Calculated properties

## Au4Hg2Tl [R-3m]
DFT-PBEsol results
thermal pressure coefficient at room temperature (PBEsol): 5.78 MPa/K

## LiVMoO6 [R3]
r²SCAN+rVV10 results
calculated VBM–CBM gap: 2.79 eV

## Y2RuIn [P4/mmm]
DFT-r2SCAN results
calculated VBM–CBM gap: 0.00 eV

## HfMoO4 [C2/m], no spin
r²SCAN+rVV10 results
density: 8.29 g/cm3
cohesive energy per atom: 6.90 eV per atom
DOS(EF): 0.056 per eV per atom

## ReO3-type UO3
DFT-r2SCAN results
density: 6.69 g/cm3
decomposition energy ΔEd (compound minus competing phases): 15 meV atom⁻¹
cohesive energy per atom: 6.72 eV per atom
experiment: density = 6.69 g/cm³ (δ, cubic)

## Mo2Ir2C [R-3m]
DFT-r2SCAN results
absorption length at 30.4 nm (TDDFT): 8.9 nm
absorption length at 58.4 nm (TDDFT): 4.2 nm
reflectivity at 30.4 nm (TDDFT): 2.2 %
reflectivity at 58.4 nm (TDDFT): 35.3 %

## NaSbO2 [P21]
DFT-HSE06 results
magnetic moment per atom: 0.00 μ_B/atom

## MgZn3Ti2O8 [P2221]
at 0 K, r²SCAN results
largest linear electro-optic coefficient at constant strain: 0.53 pm/V
maximum clamped n³r/ε (ε along the applied field): 0.31 pm/V
clamped Pockels figure of merit n³r maximised over direction: 5.3 pm/V